Computed values

According to r2SCAN with HSE06 band edges, a Li-for-Zn substitution (Li_Zn) in AgZn2GaSe4 (silver zinc gallium selenide) in I-42m (in the growth that favours it most) has a formation energy for EF in the middle of the band gap of 0.07 eV.